[TeO(H₃SiO₄)(OH)₄]⁻(aq), octahedral, singlet, ligand bound by 1 O, protonated at O ×3; ligand, in any protonation state: silicate
functional: B3LYP-D4/C-PCM with 12 explicit outer waters
mean bond length from Te to the ligand's O: 2.002 Å
mean bond length from Te to oxo: 1.888 Å
mean bond length from Te to hydroxide: 1.988 Å
number of hydrogen bonds donated to the outer waters: 6
number of hydrogen bonds accepted from the outer waters: 8

[TeO(HO₂)(OH)₄]⁻(aq), octahedral, singlet, ligand bound by 1 O, protonated at O; ligand, in any protonation state: peroxide
functional: B3LYP-D4/C-PCM with 12 explicit outer waters
mean bond length from Te to the ligand's O: 2.079 Å
mean bond length from Te to oxo: 1.869 Å
mean bond length from Te to hydroxide: 1.995 Å
number of hydrogen bonds donated to the outer waters: 4
number of hydrogen bonds accepted from the outer waters: 7